Calculations on Ni60Al15C25 (amorphous) (melt-quenched, ferromagnetic initial moments) with GGA-PBEsol (remark: some light atoms bonded to each other; a learned potential made the glass) yield a closest Al···Al contact of 2.58 Å, a closest Al···C contact of 2.03 Å, a closest Al···Ni contact of 2.27 Å, a closest C···C contact of 1.36 Å, a closest C···Ni contact of 1.81 Å and a closest Ni···Ni contact of 2.24 Å.